formula, symmetry, system, functional, calculated bandgap [eV], expt.
3C-CSi, "F-43m, #216", at 5 GPa, r2SCAN meta-GGA, 1.73, "CSi (β (cubic, 3C), F-43m) at ambient pressure: band gap 2.3 eV"
rock-salt BaS, -, -, PBE0, 3.90, band gap 4.0 eV